Simulation summary

With HSE06 on r²SCAN geometries, we obtain for an O atom (bonded to 3 In and 1 Ga; 3.17 Å from the defect) at interstitial H (charge -1; as a hydroxyl; nearest metals In at 2.5 Å, In at 2.6 Å, Ga at 2.6 Å, In at 2.6 Å and In at 2.8 Å) in amorphous oxide with a metal composition of In:Ga:Zn = 3:2:1 (remark: such values missed their lab check; a learned potential made the glass; it may ionize in a larger cell; metals trap two of the electrons, and in HSE06 such forms are almost never as stable as charge +1; the sign means little, as η is near 1) a ¹⁷O quadrupole coupling C_Q (eQV_zz/h) of 2.27 MHz. With LAK on r²SCAN geometries, we obtain for an O atom (bonded to 3 Ga; 3.06 Å from the defect) at interstitial H (charge +1; as a hydroxyl; nearest metals Ga at 2.5 Å, Ga at 2.6 Å, Ga at 3.1 Å, Ga at 3.4 Å and Ga at 3.5 Å) in non-crystalline Ga-Zn oxide of metal composition Ga:Zn = 5:1 (remark: such values missed their lab check; a learned potential made the glass) a ¹⁷O quadrupole coupling C_Q (eQV_zz/h) of 4.56 MHz. Calculations on an O atom (neighbours Ga at 1.84 Å (which has 4 O), Ga at 1.91 Å (4 O), Ga at 2.01 Å (3 O); 2.95 Å from the defect) at an O vacancy (charge 0; the missing O was bonded to 3 Ga; nearest metals Ga at 1.4 Å, Ga at 1.5 Å, Ga at 2.3 Å, Ga at 3.3 Å and Ga at 3.3 Å) in am-Ga2O3 with HSE06 on r²SCAN geometries (remark: such values missed their lab check; a learned potential made the glass) yield a ¹⁷O quadrupole coupling C_Q (eQV_zz/h) of 6.29 MHz and an asymmetry parameter of the nuclear quadrupole interaction of 0.49. With r2SCAN, we obtain for an O atom (bonded to 2 In and 1 Ga; 3.32 Å from the defect) at an O vacancy (charge +2; the missing O was bonded to 2 In and 1 Ga; nearest metals In at 1.7 Å, Ga at 2.1 Å, In at 2.5 Å, Ga at 2.8 Å and Zn at 3.0 Å) in amorphous oxide with a metal composition of In:Ga:Zn = 2:3:1 (remark: such values missed their lab check; a learned potential made the glass; includes a lasting rearrangement of the glass) a ¹⁷O quadrupole coupling C_Q (eQV_zz/h) of 4.97 MHz and an asymmetry parameter of the nuclear quadrupole interaction of 0.54. With HSE06 on r²SCAN geometries, we obtain for an O atom (bonded to 4 In; 2.89 Å from the defect) at interstitial H (charge -1; as a hydroxyl; nearest metals Ga at 2.4 Å, In at 2.7 Å, In at 2.7 Å, In at 2.9 Å and In at 3.1 Å) in amorphous oxide with a metal composition of In:Ga:Zn = 4:1:1 (remark: such values missed their lab check; a learned potential made the glass; metals trap two of the electrons, and in HSE06 such forms are almost never as stable as charge +1; includes a lasting rearrangement of the glass) a ¹⁷O quadrupole coupling C_Q (eQV_zz/h) of -2.71 MHz. Calculations on an O atom (bonded to 1 In and 2 Ga; 2.76 Å from the defect) at an O vacancy holding one H (charge -1; as H on metal; the missing O was bonded to 1 In and 2 Ga; nearest metals In at 1.7 Å, Ga at 1.9 Å, Ga at 2.4 Å, In at 3.2 Å and Ga at 3.4 Å) in non-crystalline In-Ga oxide of metal composition In:Ga = 2:1 with r2SCAN (remark: such values missed their lab check; a learned potential made the glass; it may ionize in a larger cell; metals trap two of the electrons, and in HSE06 such forms are almost never as stable as charge +1) yield a ¹⁷O quadrupole coupling C_Q (eQV_zz/h) of 5.36 MHz and an asymmetry parameter of the nuclear quadrupole interaction of 0.55. With r²SCAN with semicore states, we obtain for an O atom (bonded to 3 In and 1 Zn at 1.90 to 2.25 Å) in non-crystalline In-Zn oxide of metal composition In:Zn = 2:1 (defect-free, quenched sample 6) (remark: such values missed their lab check; a learned potential made the glass) a ¹⁷O quadrupole coupling C_Q (eQV_zz/h) of 1.68 MHz. Calculations on an O atom (bonded to 2 In and 2 Zn at 1.94 to 2.41 Å) in non-crystalline In-Zn oxide of metal composition In:Zn = 1:2 (defect-free, quenched sample 4) with LAK on r²SCAN geometries (remark: such values missed their lab check; a learned potential made the glass) yield a ¹⁷O quadrupole coupling C_Q (eQV_zz/h) of -2.32 MHz.